Computed values

formula & symmetry & system & theory & remark & M_tot per cell [μ_B] & maximum site-projected spin moment [μ_B] \\
\hline
YHBrI & P63mc, #186 & selenium replacing bromine, substitution level 1/8 & r2SCAN+D3(BJ) & doubtful: the moment doesn't fit the electron count, so bands are partly filled on this k-mesh & 0.892 & 0.387 \\